Formula  Space group  System  Method  Remark  Result  experiment
CoPt  Pmma  -  HSE06  doubtful: the run may have ended in a false, metastable or unconverged electronic or spin state  lowest zone-centre optic mode frequency (negative when imaginary) -213.8 cm-1  -
zinc-blende BeSe  -  -2.4% biaxial strain in the (111) plane  evGW0@r²SCAN  -  calculated min. direct gap 5.992 eV  unstrained BeSe (zincblende, F-43m): smallest direct gap 5.5 eV (direct gap at zone centre)